DFT results

Q: What does RPBE//rev-vdW-DF2 give for the surface reaction HCOOH(ads) + I(ads) → HCOO(ads) + HI(ads) on Mo(321) bearing 5.4 preadsorbed I per nm² (in-plane cell area 1.11 nm²) (remark: the layer rearranges into a higher form than its reference, and a lower one may exist; the path's real top is probably higher; only an estimate, as no saddle converged)?
A: The barrier height from the separately adsorbed reactants is 0.40 eV and the reverse activation barrier from the separately adsorbed products is 0.65 eV.